compound, system, method, maximum host-atom displacement [Å], lattice distortion energy of the host [eV]
S/Co(0001) (ferromagnetic), "sulfur coverage of 2.1 nm⁻², most stable position", rev-vdW-DF2, 0.06, 0.05